Computed values

1. Al2GaN4Y (#25), uniaxial strain ∥ [010]: +3.6%, transverse dimensions constant: r²SCAN+D3(BJ)-ATM elastic strain energy 14.29 meV per atom, σ_uniaxial (tensile > 0) 10.07 GPa
2. CsH4Rb3Se4 (#1), -1% uniaxial strain parallel to [100]: GGA-PBEsol elastic strain energy 0.267 meV per atom, σ_uniaxial (tensile > 0) -0.301 GPa
3. 2H-AlCuO2 (#194), -1.5% uniaxial strain parallel to [1-100]: LDA elastic strain energy 2.130 meV per atom, σ_uniaxial (tensile > 0) -4.460 GPa
4. GeS2Se6Sn3 (#156), (0001) in-plane biaxial strain of -1.6%: MACE-MPA-0+D3(BJ) (machine-learned potential) elastic strain energy 5.149 meV per atom, mean in-plane normal stress in the tension-positive convention -2.240 GPa
5. CuAu-ordered CuInS2 (#115), (001) in-plane biaxial strain of +0.5%: r²SCAN+D3(BJ) elastic strain energy 0.177 meV per atom, mean in-plane normal stress in the tension-positive convention 0.388 GPa
6. Na2CaHfTe4 (P2/m), -0.8% biaxial strain in the (001) plane: GGA-PBEsol elastic strain energy 0.784 meV per atom, mean in-plane normal stress in the tension-positive convention -0.536 GPa
7. AlB2PAs2 (Imm2), -1% uniaxial strain along [010]: PET-OMat-S (machine-learned potential) elastic strain energy 1.099 meV per atom, σ_uniaxial (tensile > 0) -2.158 GPa
8. Ca2CuO3 (Immm), +1.5% uniaxial strain along [001]: PET-MAD-S 1.6 (machine-learned potential) elastic strain energy 1.756 meV per atom, σ_uniaxial (tensile > 0) 2.989 GPa
9. 4H-S2Sn, under +1.5% shear between [1-100] and [11-20]: rVV10 elastic strain energy 0.684 meV per atom, τ 0.617 GPa
10. Ag2Br2HgI2 (#1), (010) in-plane biaxial strain of -0.75%: GFN1-xTB (tight binding) elastic strain energy 0.233 meV per atom, mean in-plane normal stress in the tension-positive convention -0.141 GPa
11. BaCuGaPd (#160), (0001) in-plane biaxial strain of +3%: PET-OMAD-S (machine-learned potential) elastic strain energy 16.58 meV per atom, mean in-plane normal stress in the tension-positive convention 3.842 GPa
12. PtSe6Sn2 (#162), (0001) in-plane biaxial strain of +0.75%: r²SCAN+rVV10 elastic strain energy 1.211 meV per atom, mean in-plane normal stress in the tension-positive convention 1.021 GPa
13. AsGaNa (#12), (001) in-plane biaxial strain of -3%: BEEF-vdW elastic strain energy 10.23 meV per atom, mean in-plane normal stress in the tension-positive convention -2.189 GPa
14. FeSi-type RuSi, (111) in-plane biaxial strain of -1%: GAM elastic strain energy 4.825 meV per atom, mean in-plane normal stress in the tension-positive convention -5.689 GPa
15. Al3B2As5 (Imm2), +3% biaxial strain in the (100) plane: PET-MAD-S 1.6+D3(BJ) (machine-learned potential) elastic strain energy 21.50 meV per atom, mean in-plane normal stress in the tension-positive convention 5.835 GPa
16. RuNi3Si8 (Pm-3m), +2.4% biaxial strain in the (001) plane, other dimensions held: GFN1-xTB (tight binding) elastic strain energy 11.74 meV per atom, mean in-plane normal stress in the tension-positive convention 4.612 GPa
17. CrIr3 (#221), (110) in-plane biaxial strain of +0.75%: PET-OMat-S (machine-learned potential) elastic strain energy 3.318 meV per atom, mean in-plane normal stress in the tension-positive convention 5.021 GPa
18. K2Na2OSe (P4mm), +1.6% biaxial strain in the (100) plane: vdW-DF-cx elastic strain energy 1.984 meV per atom, mean in-plane normal stress in the tension-positive convention 0.905 GPa
19. BAl2N3 (Cc), +2% biaxial strain in the (100) plane, other dimensions held: r²SCAN elastic strain energy 13.14 meV per atom, mean in-plane normal stress in the tension-positive convention 11.43 GPa
20. N2Si (#205), (001) in-plane biaxial strain of -1.2%: MACE-MPA-0 (machine-learned potential) elastic strain energy 4.607 meV per atom, mean in-plane normal stress in the tension-positive convention -8.726 GPa
21. B4 MgSe, -4.5% biaxial strain parallel to (10-10), zero out-of-plane strain: PET-OMat-S (machine-learned potential) elastic strain energy 36.12 meV per atom, mean in-plane normal stress in the tension-positive convention -5.184 GPa
22. GaIn4P3Sb2 (#160), +1.6% biaxial strain parallel to (11-20), zero out-of-plane strain: r²SCAN elastic strain energy 5.879 meV per atom, mean in-plane normal stress in the tension-positive convention 2.025 GPa
23. stannite Cu2CdGeSe4 (I-42m), -3.6% biaxial strain in the (001) plane: r²SCAN elastic strain energy 14.35 meV per atom, mean in-plane normal stress in the tension-positive convention -2.842 GPa
24. Lu2Ti2O7 (C2/m), +1.5% uniaxial strain along [001]: r²SCAN+SOC elastic strain energy 1.275 meV per atom, σ_uniaxial (tensile > 0) 1.948 GPa
25. CN (#58), -4.5% biaxial strain parallel to (010), zero out-of-plane strain: PET-OMat-S (machine-learned potential) elastic strain energy 84.50 meV per atom, mean in-plane normal stress in the tension-positive convention -52.12 GPa
26. CdN6 (#5), -2.4% uniaxial strain parallel to [100]: LDA elastic strain energy 1.028 meV per atom, σ_uniaxial (tensile > 0) -1.108 GPa
27. GeLi2Se3 (#44), (001) in-plane biaxial strain of +2%: PBEsol+D3 elastic strain energy 2.617 meV per atom, mean in-plane normal stress in the tension-positive convention 0.825 GPa
28. Na2P2Th (#164), +3% uniaxial strain parallel to [0001]: GGA-PBEsol elastic strain energy 2.957 meV per atom, σ_uniaxial (tensile > 0) 1.259 GPa
29. B2BaHfO6 (#148), +2% uniaxial strain parallel to [11-20]: GGA-PBEsol elastic strain energy 2.758 meV per atom, σ_uniaxial (tensile > 0) 3.507 GPa
30. cristobalite-type AlO4P (#82), +0.75% uniaxial strain parallel to [100]: GGA-PBEsol elastic strain energy -0.058 meV per atom, σ_uniaxial (tensile > 0) 0.337 GPa
31. Ac2YTl3Te6 (C2/m), +1% biaxial strain in the (010) plane: r²SCAN elastic strain energy 1.348 meV per atom, mean in-plane normal stress in the tension-positive convention 0.547 GPa
32. ordered MgS0.5Se0.5 (#115), uniaxial strain ∥ [001]: +2.4%, transverse dimensions constant: r²SCAN elastic strain energy 2.899 meV per atom, σ_uniaxial (tensile > 0) 1.635 GPa